Crystal & System & Theory & Remark & Weakening of adsorption relative to the clean surface (positive if weaker) [eV] \\
\hline
MoI4 on Si-terminated Mo3Si(110) with 3.7 preadsorbed N(CH3)2 per nm² & cell cross-section 1.35 nm^2 & rev-vdW-DF2 & this method missed its lab check on clean surfaces; the layer rearranges into a higher form than its reference, and a lower one may exist; it may split as it lands; the search may have missed a lower arrangement of the layer & 2.29 \\
COOH on ethylbenzene-modified Mo(321) (1.2 ethylbenzene molecules nm⁻²) & 1.67 nm² cell, PhEt: ethylbenzene & r2SCAN+rVV10//rev-vdW-DF2 & the same calculation in rev-vdW-DF2 missed its lab check on clean surfaces; the clean surface's cell may differ in width & -0.05 \\